DFT results

Compound	Space group	Method	Average DOS within approximately ±0.4 eV of the Fermi level [states/eV per atom]	Spin polarization near the Fermi level [%]	Maximum spin magnetic moment on a single atom [Bohr magnetons]
H6NiO3F3	R3m, No. 160	r²SCAN	0.196	99.91	0.968